Calculated properties

Pt_6 cluster on the clean AlN(101̄0) surface, most stable configuration found, no reaction with the surface | r²SCAN+rVV10 (remark: this method missed its lab check; a larger cell may hold a lower, longer shape) | island binding energy per atom with respect to well-separated adatoms (> 0 if bound): 0.89 eV | E_(N−1) + E_1 − E_N (adsorbed clusters and isolated adatom): 1.21 eV | formation energy per metal atom (reference: bulk metal): 0.99 eV | per-atom atomisation energy of the adsorbed cluster into gas-phase atoms, leaving the clean slab: 5.12 eV | fragmentation energy into adsorbed clusters of 4 and 2 atoms: 1.98 eV | fragmentation energy into adsorbed clusters of 3 and 3 atoms: 2.04 eV
ZnO (P6₃mc, No. 186), I1-type BSF on (0001), periodic images 50 Å apart | HSE06 on r²SCAN geometries (remark: may be wrong, to judge by measurements) | calculated band gap reduction: 0.025 eV | valence band edge shift with respect to the perfect crystal: 0.013 eV | conduction band offset relative to the perfect crystal (positive upward): -0.012 eV
interstitial hydrogen in amorphous indium gallium zinc oxide (In:Ga:Zn = 3:1:2), q = -1, H attached to an O that binds In at 2.15 Å, In at 2.17 Å and Zn at 2.25 Å, with the second-nearest O 2.21 Å from H | r2SCAN (remark: a learned potential made the glass; this method's wavenumbers just missed their lab check) | O-H stretching frequency in the harmonic approximation: 3670 1/cm | R_O-H: 0.970 Å | H Bader charge: 0.60 e
amorphous SiO₂ (low density), one Cl2 molecule, single-cell bottleneck in a ring containing 10 silicon and 10 oxygen atoms, center-to-nearest-atom distance 2.81 Å in the pristine glass, closest approach 2.98 Å between Cl and O | r²SCAN+rVV10 (remark: the glass is a bond-switching model) | jump length across the barrier: 4.1 Å | maximum displacement of any glass atom between the initial and final states of the hop: 0.1 Å | barrier height of that single hop above the higher of its two minima, at coarser numerical settings: 0.10 eV | E_TS − E(deeper site) for that single hop at coarser settings: 0.26 eV
Si₂N₂O (Cmc2₁, No. 36), missing N atom (VN), charge -2, spin 1/2, about C1 symmetry, nucleus: Si with 1 O at 1.69 Å, 2 N at 1.77 to 1.80 Å and 1 Si at 2.37 Å, 2.37 Å from the atom with the most spin | DD-PBE0 on HSE06 geometries (remark: the isotropic part lacks core polarization) | Fermi-contact hyperfine coupling a for silicon-29: -71.5 MHz | ²⁹Si anisotropic hyperfine parameter b (with A∥ = a + 2b): -13.6 MHz
one W atom on suspended single-layer 1H-MoSe₂ with a vacancy cluster of one Mo plus its six nearest-neighbour Se atoms | rev-vdW-DF2 on r²SCAN+rVV10 geometries (remark: not checked against measurements; the empty opening is metastable; leaving the opening costs more) | out-of-plane migration barrier through the layer from the landing site: 1.04 eV | trans-sheet penetration energy barrier measured from the deepest adsorption or binding site: 0.95 eV
the aqueous equilibrium [Sb(OH)6]⁻ + H2O2 ⇌ [Sb(HO2)(OH)5]⁻ + H2O, ligand, in any protonation state: peroxide | PBE0-D3(BJ)/SMD//B3LYP-D4 with 12 explicit outer waters (remark: not checked against measurements, and ωB97M-V/SMD's mean absolute error on binding constants is 1.8 log units) | log K_eq at 25 °C: 2.4
4H-SiC (P6₃mc, No. 186), Pd substituting for Si (PdSi), Si_h site, net magnetic moment 0 μB when the charge is +2 and 1 μB when it is +1 | DD-r²SCAN | mass-weighted displacement ΔQ between charge states +2 and +1: 0.78 amu^½ Å | maximum displacement of any atom between the q = +2 and q = +1 geometries: 0.10 Å
gaseous SiMeI, name: iodo(methyl)silicon | CCSD(T)//ωB97X-D3(BJ) (remark: not checked against measurements) | IE_v: 8.66 eV | adiabatic IE: 8.31 eV | VEA: 0.98 eV | adiabatic electron affinity: 1.20 eV | VDE of the anion: 1.29 eV
hydroxylated (010) face of beta-Ga₂O₃ bearing 5.8 terminal and 5.8 bridging OH groups per square nanometer, C atom (in C6H18HfN3; bonded to 3 H and N; one of 6 alike) of the adsorbed product of the step O-H* + Hf(NMe2)4 → O-Hf(NMe2)3* + HNMe2, at a coverage of 0.73/nm² | r²SCAN+rVV10 (remark: the product may have lower forms) | minimum bond distance r_min(C–H): 1.09 Å | longest C–H bond length: 1.10 Å | internuclear distance of the carbon-nitrogen bond: 1.44 Å | z coordinate relative to the highest non-hydrogen atom of the slab without adsorbate: 3.1 Å
β-Si3N4(0001) with 6.0 NH2 and 6.0 NH per nm², intact adsorbed SiF2, coverage 0.67 per nm² | r²SCAN on r²SCAN+rVV10 geometries (remark: at best metastable, as a reacted form is lower) | E_vac(with adsorbate) − E_vac(without adsorbate): 1.06 eV
hydroxylated monoclinic HfO₂ (001) facet with 7.6 μ-OH groups per nm², Cl atom (in ClMoO2; bonded to Mo; accepting an H bond from O) of the adsorbed product of the step O-H* + MoO2Cl2 → O-MoO2Cl* + HCl, at a coverage of 0.95/nm² | PBEsol ΔSCF on r²SCAN+rVV10 geometries (remark: not checked against measurements; the product may have lower forms) | Cl 2p3/2 core-level shift with respect to Mo-bound Cl in gaseous MoO₂Cl₂: -2.88 eV
amorphous Al₂O₃ surface bearing 7.2 OH groups per nm², reaction O-H* + GaMe3 → O-GaMe2* + CH4 (GaMe3 = trimethylgallium) at a full inhibitor layer of aniline (bound by aniline + OH* → C6H6N* + H2O; 4.5 per nm²), less one molecule per cell,, 10 Pa gas pressure, 1.11 nm² cell | transition-state theory on ωB97M-V//r²SCAN+rVV10 (remark: not checked against measurements; a higher saddle may lie on the way; one patch of a glass that a learned potential made; the slab has a lower form; with estimated vibrations) | log10 of net reaction events per site per second at 150 °C, disregarding competing reactions: -7.2 | log10 of net reaction events per site per second at 250 °C, disregarding competing reactions: -6.5 | log10 of net reaction events per site per second at 350 °C, disregarding competing reactions: -6.0
bond scission in cyclo[CH(SiH₃)CHCHCHCH]* giving (Cp)* and SiH₃* on the Si-terminated (210) facet of TiSi (cell edges b < c < a) | optB88-vdW//rev-vdW-DF2 (remark: the same calculation in rev-vdW-DF2 missed its lab check) | activation energy from the adsorbed reactant: 0.40 eV | apparent activation energy relative to the gas-phase reactant: -1.22 eV
second transition state in the aqueous cleavage of the Si-Si bond of SiH-Si across the dimer of a nine-atom cage cut from Si(100) and capped with H (a cluster model of silicon) by OH⁻, 3 further explicit waters, etchant at 1 mol/L, associative path; at this point: Si-Si breaks | ωB97M-V/SMD//B3LYP-D4 | Si–Si(leaving group) Wiberg bond index: 0.71 | partial charge on the central Si from IAO population analysis: 0.45 e | intrinsic atomic orbital (IAO) charge of the departing silicon: -0.12 e
gas-phase reaction Nb(CH3)3Cl2 → Nb(CH3)2Cl2 + CH3 | a collision-limit estimate on ωB97M(2)//PBE0-D3(BJ) with Lindemann falloff (remark: not checked against measurements) | decadic logarithm of the maximum rate coefficient in s⁻¹ at 300 °C in 100 Pa of N₂: 1.2
bare W(110) surface, 1,2-ethanedithiol adsorbed, 10 Pa gas pressure, 1.13 nm² cell | transition-state theory on optB88-vdW//r²SCAN+rVV10 (remark: not checked against measurements) | log10(θ) at adsorption-desorption equilibrium for the intact molecule, 250 °C, reactions ignored: 0.0
SiHCl₃(ads) → SiHCl₂(ads) + Cl(ads) on C54-TiSi₂(131) (Si/Ti termination, a < b < c) | harmonic transition-state theory on rev-vdW-DF2 (remark: this method missed its lab check on barriers) | log10 of the rate constant of the forward reaction in s⁻¹ at 200 °C: 11.0 | log10 of the rate constant of the forward reaction in s⁻¹ at 300 °C: 11.3 | log10 of the rate constant of the forward reaction in s⁻¹ at 400 °C: 11.5 | lg(k_rev/s⁻¹) at 300 °C, site-normalised, unit coverages: -7.9 | log₁₀ of the surface reaction probability per collision from the gas phase at 300 °C: 0.0
HfZrO₄ (Pc, No. 7), Cu substituting for Hf (CuHf), polar orthorhombic phase, Hf and Zr in alternate (001) planes, charge -1, spin 1, about C1 symmetry, nucleus: O with 1 Cu at 1.93 Å and 2 Zr at 2.04 to 2.16 Å, 1.93 Å from the atom with the most spin | HSE06 | a_iso(¹⁷O): -30.4 MHz | b(¹⁷O) in A∥ = a + 2b: -22.5 MHz | oxygen-17 quadrupole coupling constant (QCC): -6.51 MHz | EFG asymmetry (V_xx − V_yy)/V_zz: 0.39 | spin-up minus spin-down electron count in the atom's Voronoi cell: 0.266 electrons | s-projected spin magnetization within the atom's PAW sphere: 0.009 electrons
gaseous Ru(NH3), name: ammineruthenium | PBE0-D3(BJ)//ωB97X-D3(BJ) (remark: not checked against measurements) | VDE (fragmented anion, loosely held together): 0.95 eV
cyclo[CH(SiCl₃)CHCHCHCH] adsorbate on Ni-terminated Ni₂Si(100) in the δ phase (setting with b < a < c) | r²SCAN+rVV10//rev-vdW-DF2 (remark: the same calculation in rev-vdW-DF2 missed its lab check on binding energies) | adsorption Gibbs free energy ΔG_ads(T, p) at T = 200 °C and p = 10 Pa, harmonic approximation: -0.98 eV | adsorption Gibbs free energy ΔG_ads(T, p) at T = 300 °C and p = 10 Pa, harmonic approximation: -0.68 eV | adsorption Gibbs free energy ΔG_ads(T, p) at T = 400 °C and p = 10 Pa, harmonic approximation: -0.38 eV
surface reaction cyclo[CH₂CH₂CH₂CH₂CH₂CH](ads) → cyclo[CH₂CH₂CH₂CH₂CHCH](ads) + H(ads) on Mo(321) | harmonic transition-state theory on RPBE//rev-vdW-DF2 | log10 of the rate constant of the forward reaction in s⁻¹ at 200 °C: 10.4 | log10 of the rate constant of the forward reaction in s⁻¹ at 300 °C: 10.8 | log10 of the rate constant of the forward reaction in s⁻¹ at 400 °C: 11.2 | lg(k_rev/s⁻¹) at 300 °C, site-normalised, unit coverages: 7.6
2H-WSe₂, Ca substituting for W (CaW) | r²SCAN+rVV10 with HSE06 band edges (remark: a further charge may be stable) | most positive stable charge: 0.00 e | lowest stable charge state q: -2 e
N₂ adsorbed on clean Si(100)-(2×2), primitive cell, buckled dimers, coverage 0.85 × 10¹⁴ cm⁻², molecular state | r²SCAN+rVV10 (remark: this method missed its lab check) | adsorption energy, defined as E(adsorbate/surface) − E(surface) − E(free adsorbate): -0.22 eV
As substituting for one Si atom at a depth of 0.5 Å in Si-terminated tetragonal MoSi₂(112) | RPBE on rescaled rev-vdW-DF2 geometries (remark: the same calculation in rev-vdW-DF2 missed its lab check on pure metals) | reaction energy of As-for-Si substitution by AsH₃ gas, with 3/2 H₂(g) and solid Si as by-products: -0.64 eV | seg. energy (ref. like site at depth 4.4 Å, negative favors this site): -0.97 eV
the gas-phase ligand exchange SiCl4 + SiH2Cl2 → SiHCl3 + SiHCl3 | r²SCAN-D4//ωB97X-D3(BJ) (remark: not checked against measurements) | enthalpy barrier at 298 K with respect to the free reactants on the singlet potential energy surface: 169.9 kJ mol⁻¹
pristine Cu(111), C atom (bonded to 3 H and N; one of 3 alike) of intact adsorbed NMe3, at a coverage of 1.14/nm² | r²SCAN ΔSCF on r²SCAN+rVV10 geometries (remark: not checked against measurements) | core-level C 1s binding-energy shift (relative to C bonded to 3 H and N in gaseous NMe3, after adding the adsorbate-free surface's work function): -0.72 eV | initial-state part of the C 1s shift (relative to C bonded to 3 H and N in gaseous NMe3, after adding the adsorbate-free surface's work function): 1.56 eV | final-state (screening) part of the C 1s shift (relative to C bonded to 3 H and N in gaseous NMe3, after adding the adsorbate-free surface's work function): -2.28 eV
gaseous SnH3(OMe), name: trihydrido(methoxo)tin | ωB97M-V//ωB97X-D3(BJ) | cation relaxation energy (E_relaxed − E_neutral geometry): -0.61 eV
the reaction AlCl4* → AlCl3* + Cl* on Al-terminated Al3Ti(110) | optB88-vdW//rev-vdW-DF2 (remark: this method puts whole depositions too far uphill) | reaction energy E_rxn, non-interacting separate adsorbates: -0.34 eV
In-Ga-Zn oxide (amorphous, 3:1:1 metal atomic ratio), In atom (bonded to 5 O; 3.97 Å from the defect) at an O vacancy (charge +2; the missing O was bonded to 2 In and 2 Zn; nearest metals Zn at 2.2 Å, In at 2.4 Å, In at 2.5 Å, Zn at 2.7 Å and Ga at 3.4 Å) | HSE06 on r²SCAN geometries (remark: such values missed their lab check, which had only other elements; a learned potential made the glass; the sign means little, as η is near 1) | ¹¹⁵In nuclear quadrupole coupling constant (C_Q): -156 MHz
amorphous InGaZnO4, O atom (bonded to 2 In and 1 Zn; 3.52 Å from the defect) at an O vacancy (charge +2; the missing O was bonded to 2 In, 1 Ga and 1 Zn; nearest metals Ga at 2.2 Å, Zn at 2.4 Å, In at 2.4 Å, In at 3.0 Å and Zn at 3.4 Å) | HSE06 on r²SCAN geometries (remark: such values missed their lab check; a learned potential made the glass) | C_Q(¹⁷O): 4.17 MHz
N adsorbed on the Al-terminated (110) surface of θ-CuAl₂ (one atom per cell), cut with its top layer 1.35 Å above the next (Al) layer, termination variant 1, 163 Å² surface cell | r2SCAN | mean Al-N bond length at the interface with the substrate, added-atom bonds only: 1.86 Å | mean Cu-N bond length at the interface with the substrate, added-atom bonds only: 2.21 Å